## 3C-SiC (space group F4̄3m), P_Si, q = +1, n_def = 1 × 10²⁰ cm⁻³, no scattering by free carriers
r²SCAN + T-matrix and Boltzmann transport results
remark: this method missed its lab check on dopants that give free carriers; the defect's scattering is probably a little low
LTC at 300 K with a 20 nm boundary MFP: 37.3 W/m-K
LTC at 300 K with a 100 nm boundary MFP: 111 W/m-K
LTC at 300 K with a 1000 nm boundary MFP: 266 W/m-K

## zinc-blende InAs, Er substitutional on In, neutral point defects, number density 1·10²⁰ cm⁻³
HSE06 (partly with r²SCAN force constants) + T-matrix and Boltzmann transport results
remark: the same calculation in r2SCAN missed its lab check
lattice thermal conductivity κL at 300 K in the mass-only approximation for defect scattering: 22.9 W/m-K
phonon thermal conductivity at 300 K with defect-induced force-constant changes but no mass difference: 15.9 W/m-K